[SOGGA] monoclinic Al6 Co1 Rh2 Ru3 (space group C2/m), Pt dopant on a Ru site (site 1 of 2), site fraction 1/6 (remark: doubtful: it includes the strain energy of another functional's geometry): substitution energy E_sub = -1.17 eV
[SevenNet-0 (machine-learned potential)] Mg4Sc3Ag (space group P4/mmm), Ti substituting for Sc (14-fold site), 1 in 12: substitution energy E_sub = 0.64 eV
[LDA] NaRhSe2 (space group R-3m), Co substituting for Rh, 1 in 7 (remark: doubtful: it includes the strain energy of another functional's geometry): substitution energy E_sub = 0.36 eV
[PBEsol] tetragonal Al4 Co1 Ni1 Ru2 (space group P4/mmm), Ir dopant on a Ru site (site 1 of 2), site fraction 1/8: substitution energy E_sub = -0.50 eV
[r2SCAN+SOC] tetragonal ordered SrMgSi0.5Ge0.5 (space group P4mm), Pb dopant on a Mg site, site fraction 1/8 (remark: doubtful: it includes the strain energy of another functional's geometry): substitution energy E_sub = 1.36 eV
[PET-OMat-S (machine-learned potential)] LaHg2Zn (space group Fm-3m), Sn substituting for Zn, 1 in 8: substitution energy E_sub = -0.74 eV
[optPBE-vdW] monoclinic ordered AgInSe1.5Te0.5 (space group C2), P dopant on a Te site, site fraction 1/4: substitution energy E_sub = 1.07 eV
[rVV10] monoclinic Hf1 Sc1 Te4 (space group P2/m), Nb dopant on a Hf site, site fraction 1/4: substitution energy E_sub = 1.16 eV
[vdW-DF-C09] tetragonal Ag1 Mg2 Pt9 (space group P4/mmm), Li dopant on a Mg site, site fraction 1/4 (remark: doubtful: it includes the strain energy of another functional's geometry): substitution energy E_sub = 0.90 eV
[HSE06] Pt3Al (space group I4/mcm), Pb substituting for Pt (site 1 of 2), 1 in 24: substitution energy E_sub = 1.03 eV
[r2SCAN+SOC] monoclinic As1 In1 Rb1 (space group C2/m), Pb dopant on an In site, site fraction 1/12 (remark: doubtful: it includes the strain energy of another functional's geometry): substitution energy E_sub = 1.02 eV
[r²SCAN] tetragonal Mo2 Ta1 (space group I4/mmm), Pb dopant on a Mo site, site fraction 1/18 (remark: doubtful): substitution energy E_sub = 3.05 eV
[HSE06] triclinic Al2 As6 Ga3 In1 (space group P1), Sn dopant on an As site (site 6 of 6), site fraction 1/12 (remark: doubtful: it includes the strain energy of another functional's geometry): substitution energy E_sub = 2.55 eV
[r²SCAN] hexagonal Al5 Co2 (space group P63/mmc), Zn dopant on a Co site (6-fold site), site fraction 1/8: substitution energy E_sub = 2.42 eV
[SevenNet-l3i5 (machine-learned potential)] orthorhombic B1 Mn1 (space group Cmcm), Ni dopant on a Mn site, site fraction 1/12: substitution energy E_sub = 0.81 eV
[PBEsol] rock-salt CdSe, Y dopant on a Cd site, site fraction 1/16: substitution energy E_sub = -3.78 eV
[r²SCAN] D019 MoCo3, Ir dopant on a Mo site, site fraction 1/6: substitution energy E_sub = 0.12 eV
[r2SCAN+rVV10] 4Hb-TaSe2 (space group P63/mmc), Y substituting for Ta (site 2 of 2), 1 in 12: substitution energy E_sub = -0.97 eV
[r²SCAN] Ti2CSi MAX phase, Sn dopant on a Si site, site fraction 1/8: substitution energy E_sub = 0.54 eV
[MACE-MPA-0 (machine-learned potential)] tetragonal ordered PtNiGe0.5Si0.5 (space group P4mm), Co dopant on a Ni site, site fraction 1/8: substitution energy E_sub = 0.28 eV
[PBEsol] orthorhombic Pb3 S4 Sr1 (space group Cmmm), Cl dopant on a S site (next to 5 Pb and 1 Sr), site fraction 1/16 (remark: doubtful): substitution energy E_sub = -0.10 eV
[r²SCAN] baddeleyite TiO2, Na dopant on a Ti site, site fraction 1/8: substitution energy E_sub = 10.29 eV
[rev-vdW-DF2] cubic Cu1 Pt7 (space group Fm-3m), Bi dopant on a Cu site, site fraction 1/4 (remark: doubtful: it includes the strain energy of another functional's geometry): substitution energy E_sub = 1.15 eV
[HSE06] KF (space group Pm-3m), Br substituting for F, 1 in 16: substitution energy E_sub = 2.79 eV
[r²SCAN] tetragonal Mg1 Pd2 Y1 (space group P4/mmm), Ag dopant on a Mg site, site fraction 1/8: substitution energy E_sub = 0.73 eV
[r2SCAN+D3(BJ)] β-Sr2SiO4, Ag dopant on a Si site, site fraction 1/4 (remark: doubtful: it includes the strain energy of another functional's geometry): substitution energy E_sub = 12.87 eV
[r2SCAN+D3(BJ)-ATM] orthorhombic ordered In0.75Ga0.25P0.75As0.25 (space group Amm2), Hg dopant on a Ga site, site fraction 1/4: substitution energy E_sub = 1.76 eV
[MS-PBEl] trigonal Al5 Ni1 Pt3 (space group P3m1), Fe dopant on an Al site (site 4 of 5), site fraction 1/20 (remark: doubtful: it includes the strain energy of another functional's geometry): substitution energy E_sub = 1.91 eV
[HSE06] cubic Be1 Te4 Zn3 (space group P-43m), Se dopant on a Te site, site fraction 1/16 (remark: doubtful: it includes the strain energy of another functional's geometry): substitution energy E_sub = -0.46 eV
[r²SCAN] monoclinic Al1 Fe5 (space group C2/m), Pt dopant on a Fe site (next to 8 Fe), site fraction 1/20: substitution energy E_sub = -0.55 eV
[r2SCAN+SOC] NiAs-type TiS, Zr dopant on a Ti site, site fraction 1/18: substitution energy E_sub = -0.04 eV
[r2SCAN+rVV10] α-NiMoO4 (space group C2/m), Cr dopant on a Ni site (site 2 of 2), site fraction 1/4: substitution energy E_sub = -1.65 eV